Computed values

Within r2SCAN+rVV10 shifted to the HSE06 gap, KTl2NpBr6 [P21/c] is found to have a long-wavelength refractive index of 1.86, an electronic dielectric constant of 3.48, a refractive index at a wavelength of 589 nm of 1.91, an optical birefringence (λ → ∞) of 0.050, a birefringence Δn at 589 nm of 0.056 and an Abbe value of 30.

YAg2F5 [Pnma] was studied in r2SCAN+SOC, where its magnitude of the valence-band spin splitting equals 0.00 meV, its valence-band spin-splitting coefficient α equals 0.00 eV Å, its conduction-band spin splitting Δ_c equals 0.00 meV and its spin-splitting coefficient α_CB equals 0.00 eV Å.

Within hybrid DFT (HSE06), ZrGe2O6 [P-31m] is found to have a calculated energy band gap of 5.33 eV.

Within DFT (r2SCAN), Rh6Ga5Si [Immm] is found to have a silicon 3p occupation number per atom of 2.5 and an occupied Si 3p band center relative to the Fermi level of -5.25 eV.

Ba2CaCuSb2F14 [C2/c] was studied in r2SCAN+U, where its average volume per atom equals 15.5 Å³ per atom.

NaZnGaBr4 [P21/m] was studied in r2SCAN+rVV10, where its average volume per atom equals 28.3 Å³ per atom.

Ta4InAlC2 [P-6m2] was studied in DFT (r2SCAN), where its average QTAIM atomic volume of Ta equals 14.8 Å3, its average QTAIM atomic volume of In equals 21.3 Å3, its average QTAIM atomic volume of Al equals 16.7 Å3 and its average QTAIM atomic volume of C equals 10.9 Å3.

Within DFT (r2SCAN), ScHf3 [P63/mmc] is found to have an average QTAIM atomic volume of Sc of 12.6 Å3 and an average QTAIM atomic volume of Hf of 26.0 Å3.